Calculated properties

When Bi2Cu2InO4Se2 in I4/mmm is calculated with r²SCAN+rVV10, the imaginary part of the dielectric constant due to interband transitions at 3 eV is 3.3 and the imaginary part of the dielectric constant due to interband transitions at 5 eV is 7.6.

We ran r²SCAN on Sn4PtPd2 in C2/m and found that its imaginary part of the dielectric constant due to interband transitions at 3 eV is 14 and its imaginary part of the dielectric constant due to interband transitions at 5 eV is 7.1.

We ran r²SCAN+rVV10 on MoNb2Se6 in C2/m and found that its imaginary part of the dielectric constant due to interband transitions at 3 eV is 7.4 and its imaginary part of the dielectric constant due to interband transitions at 5 eV is 13.

We ran r²SCAN+rVV10 on Y4GeSbTe2 in P2/m and found that its imaginary part of the dielectric constant due to interband transitions at 0.5 eV is 2.0, its imaginary part of the dielectric constant due to interband transitions at 0.75 eV is 0.39, its imaginary part of the dielectric constant due to interband transitions at 1 eV is 0.29, its imaginary part of the dielectric constant due to interband transitions at 1.25 eV is 2.7, its imaginary part of the dielectric constant due to interband transitions at 1.5 eV is 7.0 and its imaginary part of the dielectric constant due to interband transitions at 2 eV is 10.

When Ag3Ni2La2 in C2/m is calculated with r²SCAN, the imaginary part of the dielectric constant due to interband transitions at 0.5 eV is 59, the imaginary part of the dielectric constant due to interband transitions at 0.75 eV is 41, the imaginary part of the dielectric constant due to interband transitions at 1 eV is 29, the imaginary part of the dielectric constant due to interband transitions at 1.25 eV is 26, the imaginary part of the dielectric constant due to interband transitions at 1.5 eV is 24 and the imaginary part of the dielectric constant due to interband transitions at 2 eV is 21.

We ran r²SCAN on PtPdSe2 in P-4m2 and found that its imaginary part of the dielectric constant due to interband transitions at 3 eV is 13 and its imaginary part of the dielectric constant due to interband transitions at 5 eV is 7.4.

When Al4Pt3IrCa2 in P-4m2 is calculated with r²SCAN, the imaginary part of the dielectric constant due to interband transitions at 3 eV is 7.4 and the imaginary part of the dielectric constant due to interband transitions at 5 eV is 5.5.

When Ga2Hf in Cmmm is calculated with r²SCAN, the imaginary part of the dielectric constant due to interband transitions at 0.5 eV is 51, the imaginary part of the dielectric constant due to interband transitions at 0.75 eV is 36, the imaginary part of the dielectric constant due to interband transitions at 1 eV is 32, the imaginary part of the dielectric constant due to interband transitions at 1.25 eV is 27, the imaginary part of the dielectric constant due to interband transitions at 1.5 eV is 28 and the imaginary part of the dielectric constant due to interband transitions at 2 eV is 27.

When TaVGaC in P-3m1 is calculated with r²SCAN, the imaginary part of the dielectric constant due to interband transitions at 3 eV is 16 and the imaginary part of the dielectric constant due to interband transitions at 5 eV is 11.

We ran r²SCAN on InAg2PtSc4 in R-3m and found that its imaginary part of the dielectric constant due to interband transitions at 0.5 eV is 54, its imaginary part of the dielectric constant due to interband transitions at 0.75 eV is 33, its imaginary part of the dielectric constant due to interband transitions at 1 eV is 21, its imaginary part of the dielectric constant due to interband transitions at 1.25 eV is 17, its imaginary part of the dielectric constant due to interband transitions at 1.5 eV is 15 and its imaginary part of the dielectric constant due to interband transitions at 2 eV is 12.

We ran r²SCAN on Bi2Pd2Te in Cmc21 and found that its imaginary part of the dielectric constant due to interband transitions at 3 eV is 13 and its imaginary part of the dielectric constant due to interband transitions at 5 eV is 6.5.

When AgMg6La in R-3m is calculated with r²SCAN, the imaginary part of the dielectric constant due to interband transitions at 0.5 eV is 51, the imaginary part of the dielectric constant due to interband transitions at 0.75 eV is 50, the imaginary part of the dielectric constant due to interband transitions at 1 eV is 43, the imaginary part of the dielectric constant due to interband transitions at 1.25 eV is 36, the imaginary part of the dielectric constant due to interband transitions at 1.5 eV is 42 and the imaginary part of the dielectric constant due to interband transitions at 2 eV is 25.